Crystal & System & Functional & Remark & Reactive adsorption energy from the gas (negative if exothermic) [eV] \\
\hline
SiH(NMe2)3 adsorbed on bare amorphous InGaZnO4 & coverage 0.86 per nm², reacted: split into SiC6H18N3 (on O and Zn) and H (on Ga), 1 Si-H bond opened & r2SCAN+rVV10 & not checked against measurements; one small patch, and a learned potential made the glass; other products may be lower & -3.19 \\
SiH4 on bare tetragonal rutile SnO2(110) & coverage 0.78 per nm², reacted: split into SiH3 (on O) and H (on O), 1 Si-H bond opened & r2SCAN+rVV10 & not checked against measurements; electrons probably enter the slab's conduction band, so it's sensitive to the cell and method; depends on the slab's thickness; other products may be lower & -2.98 \\
BCl3 on bare beta-Mo2N(001) & coverage 0.69 per nm², reacted: split into B (on Mo) and 3 × Cl (on Mo), 3 B-Cl bonds opened & r2SCAN+rVV10 & this method missed its lab check; the surface is metastable, as it has a lower form; other products may be lower & -5.75 \\
B2H6 adsorption complex on clean Rh(111) & coverage 1.01 per nm², reacted: split into B2H5 (on Rh) and H (on Rh), 2 B-H bonds opened & vdW-DF2 & the same calculation in r2SCAN+rVV10 missed its lab check & -1.14 \\